Si2N2O (space group Cmc2_1), (B_Si + N_O) complex, charge -1, spin 1/2, about C1 symmetry, nucleus: N with 3 Si at 1.71 to 1.74 Å, 2.72 Å from the atom with the most spin / hybrid DFT (HSE06) / ¹⁴N principal hyperfine coupling constant (smallest in magnitude) 6.17 MHz / nitrogen-14 hyperfine interaction tensor eigenvalue with the middle absolute value 6.25 MHz / principal ¹⁴N hyperfine coupling constant of largest magnitude 12.3 MHz / core-polarization contribution to the ¹⁴N isotropic hyperfine coupling constant -1.74 MHz
wurtzite AlN (space group P6_3mc), Pt_Al center, charge -2, spin 1/2, about C1 symmetry, nucleus: N with 3 Al at 1.80 to 1.84 Å and 1 Pt at 2.06 Å, 2.06 Å from the atom with the most spin / hybrid DFT (HSE06) / ¹⁴N principal hyperfine coupling constant (smallest in magnitude) -3.43 MHz / nitrogen-14 hyperfine interaction tensor eigenvalue with the middle absolute value -5.21 MHz / principal ¹⁴N hyperfine coupling constant of largest magnitude 8.90 MHz / core-polarization contribution to the ¹⁴N isotropic hyperfine coupling constant -2.96 MHz
h-BN, (C_B + Mg_B) complex, at the measured lattice, charge +1, spin 1/2, about C1 symmetry, nucleus: N with 3 B at 1.44 to 1.45 Å, 2.41 Å from the atom with the most spin / hybrid DFT (HSE06) / ¹⁴N principal hyperfine coupling constant (smallest in magnitude) 4.54 MHz / nitrogen-14 hyperfine interaction tensor eigenvalue with the middle absolute value 4.72 MHz / principal ¹⁴N hyperfine coupling constant of largest magnitude 11.3 MHz / core-polarization contribution to the ¹⁴N isotropic hyperfine coupling constant -2.03 MHz
α-GaN, (Mn_Ga + Si_Ga) complex, charge 0, spin 5/2, about Cs symmetry, nucleus: N with 3 Ga at 1.90 to 1.91 Å and 1 Mn at 2.07 Å, 2.07 Å from the atom with the most spin, mean of 2 alike / hybrid DFT (HSE06) / ¹⁴N principal hyperfine coupling constant (smallest in magnitude) 0.81 MHz / nitrogen-14 hyperfine interaction tensor eigenvalue with the middle absolute value 0.90 MHz / principal ¹⁴N hyperfine coupling constant of largest magnitude 1.88 MHz / core-polarization contribution to the ¹⁴N isotropic hyperfine coupling constant -0.32 MHz
cubic GaAs, (N_As + S_As) complex, charge 0, spin 1/2, about Cs symmetry, nucleus: N with 4 Ga at 2.04 to 2.08 Å, part of the defect, 2.08 Å from the atom with the most spin / hybrid DFT (HSE06) (remark: this charge is never the stable one; probably depends on the cell's size) / ¹⁴N principal hyperfine coupling constant (smallest in magnitude) 118 MHz / nitrogen-14 hyperfine interaction tensor eigenvalue with the middle absolute value 118 MHz / principal ¹⁴N hyperfine coupling constant of largest magnitude 124 MHz / core-polarization contribution to the ¹⁴N isotropic hyperfine coupling constant 0.49 MHz
bixbyite In2O3 (space group Ia-3), Mg on In's site next to N on O's site, charge +1, spin 1/2, on the In site with 6 O at a mean 2.19 Å, about C1 symmetry, nucleus: N with 1 O at 1.37 Å, 2 In at 2.27 to 2.29 Å and 1 Mg at 2.34 Å, part of the defect and with the most spin / hybrid DFT (HSE06) / ¹⁴N principal hyperfine coupling constant (smallest in magnitude) -3.53 MHz / nitrogen-14 hyperfine interaction tensor eigenvalue with the middle absolute value -7.38 MHz / principal ¹⁴N hyperfine coupling constant of largest magnitude 98.9 MHz / core-polarization contribution to the ¹⁴N isotropic hyperfine coupling constant -35.3 MHz